crystal; symmetry; case; theory; remark; workfunction [eV]
In2Hg2Sr; No. 139; (100) slab, 6.9 Å slab; DFT-r2SCAN; -; 3.73
SrYAu2Zn2; P-3m1; (11-20) surface, 9.1 Å film; HSEsol; -; 3.35
Al4NiSc2Ge2; No. 139; (001) slab, 9.3 Å slab; DFT-r2SCAN; -; 3.20
SnInCu2; No. 59; (100) slab, 4.1 Å slab; HISS+SOC; -; 4.48
Al12Cr; No. 204; (001) slab, 11.2 Å slab; DFT-PBEsol; -; 4.07
CoAuO2; No. 166; (11-20) slab, 7.2 Å slab; DFT-r2SCAN; -; 4.94
CuPtZr4; -; (100)-oriented slab, thickness ≈ 10 Å; DFT-r2SCAN; -; 3.27
AgMg3Sr4; -; (110)-oriented slab, thickness ≈ 11 Å, indices referred to the ordered cell; DFT-HSE06; -; 2.75
SbSe2; R-3m; sheet, 1 layer; DFT (LDA); -; 5.39
InZnMg; No. 187; (11-20) slab, 6.9 Å slab; DFT (LDA); -; 4.25
Pt3Pd2Zn4; P-3m1; (11-20) surface, 4.3 Å film; DFT-r2SCAN; -; 4.89
AlCuCo; No. 11; (100) slab, 3.8 Å slab; DFT-PBEsol; -; 4.47
WTiSi; No. 62; (100) slab, 10.0 Å slab; vdW-DF-cx; -; 3.53
W5V2; -; (001)-oriented slab, approximately 14 Å thick, {310} in cubic notation, with chromium replacing the outermost tungsten; DFT-r2SCAN; doubtful; 3.93
LaBi2Sb2; Cmcm; (100) surface, 9.0 Å film; DFT-PBEsol; -; 3.82
Ni4CaSi6; No. 121; (001) slab, 4.2 Å slab; DFT-PBEsol; -; 4.84
Zr5TiZn4; P4/mmm; (110) surface, 9.2 Å film; DFT-PBEsol; -; 4.05
ScSbSe; -; (110) film, about 11 Å thick (on the ordered crystal's own axes), with Al for the outermost Sc; DFT (LDA); -; 4.11
Hf5Te4; No. 87; (110) slab, 22.5 Å slab; HSE03; -; 3.49
Al2GaV5; -; (100)-oriented slab, t_film ≈ 9 Å, surface ∥ parent {110}_tet, Mg replacing the outermost Al; DFT-HSE06; -; 4.27
CuNi2Co; No. 123; (110) slab, 3.5 Å slab; PBEsol+SOC; -; 4.97
SnV8; No. 139; (101) slab, 11.5 Å slab; N12; -; 3.35
RhW; No. 51; (100) slab, 8.8 Å slab; DFT-r2SCAN; -; 4.85
CrP2; -; (100) film, about 7 Å thick; DFT-r2SCAN; -; 4.71